First-principles data

a Pt monomer on Au(111) was studied in r2SCAN+rVV10, where its d(ad–Au), shortest, most stable site equals 2.58 Å, its adatom z coordinate at its ground-state site, with the clean surface's topmost atom at z = 0 equals 1.79 Å, its atoms-in-molecules (AIM) charge at the lowest-energy site equals -0.15 e, its Hirshfeld spin moment (absolute value) of the adsorbed atom at its global-minimum adsorption site equals 0.00 μ_B and its E(hcp) − E(fcc) equals 0.128 eV.